Calculated properties

gas-phase ion-pair formation e⁻ + GaMe2(tBu) → GaMe(tBu)⁺ + CH3⁻ + e⁻ by CCSD(T)//ωB97X-D3(BJ) (remark: not checked against measurements) -> thermochemical threshold at 0 K 8.94 eV